DFT results

Compound  System  Theory  Ir–C distance in the transition state, breaking bond [angstrom]  TS imaginary mode frequency with a frozen slab (absolute value) [cm⁻¹]  net Bader charge on the adsorbate in the activated complex [e]  Zero-point energy correction to the forward activation energy [eV]
reaction Ir(C2H4)2(acac)* → Ir(C2H4)(acac)* + C2H4* on Ir(111) precovered with 15.5 Zn per nm²  1.61 nm² cell, acac: acetylacetonate  rev-vdW-DF2  2.97  81  -0.53  -0.11